Computed values

| compound | space group | case | theory | result |
|---|---|---|---|---|
| γ-titanium aluminide | P4/mmm, tetragonal | -1% uniaxial strain along [001] | optB88-vdW | density of states within about 0.2 eV of the Fermi level 0.917 states/eV per atom; mean Fermi velocity 3.607 10⁵ m/s; energy relative to the unstrained cell 0.531 meV/atom; uniaxial stress, positive in tension -1.144 GPa |
| Ti₃GaC | Pm3̄m, cubic | - | rSCAN | density of states within about 0.2 eV of the Fermi level 0.576 states/eV per atom |